DFT results

Formula	Case	Method	Remark	Result
the gas-phase protolysis SnCl2 + CH3SH → Sn(CH3S)Cl + HCl	-	transition-state theory with Eckart tunneling on ωB97M-V//ωB97X-D3(BJ)	this method missed its lab check on rates	log10 of the ratio of reaction rate to collision rate at 100 °C in the high-pressure limit -7.6; log10 of the ratio of reaction rate to collision rate at 200 °C in the high-pressure limit -7.1; log10 of the ratio of reaction rate to collision rate at 300 °C in the high-pressure limit -6.7; log10 of the ratio of reaction rate to collision rate at 400 °C in the high-pressure limit -6.5
amorphous Si2N2O (NH2: 1.7 nm⁻², OH: 3.4 nm⁻², NH: 3.4 nm⁻²)	O atom (in HO2; bonded to H and O; accepting an H bond from O, donating an H bond to N) of the adsorbed product of the step NH2* + H2O2 → OOH* + NH3, coverage = 0.85/nm2	r2SCAN ΔSCF on r2SCAN+rVV10 geometries	not checked against measurements; one small patch, and a learned potential made the glass; the surface is metastable, as it has a lower form; the product may have lower forms	ΔEB^IS(O 1s) with respect to O bound to H and O in gaseous H2O2 -0.04 eV
bare Ir(111) surface	ordered monolayer of the carboxylic acid C5H10O2 (R-COOH → RCOO* + ½ H2, R = butyl), 3.93 molecules/nm², 1 per cell	rev-vdW-DF2	this kind of calculation missed its lab check; such changes were mostly too negative	work function shift ΔΦ on coating -2.04 eV
tetragonal (P4mm) BaTiO3(001) sandwiched between short-circuited V(001) electrodes	17 cation planes thick, ending in BaO, bcc V strained to fit the film, started as one domain	r2SCAN+rVV10	not checked against measurements	minimum principal strain of the electrode matched to the film (tensile positive) -5.9 %; higher principal misfit strain in the electrode fitted to the film (+ tensile, − compressive) -5.9 %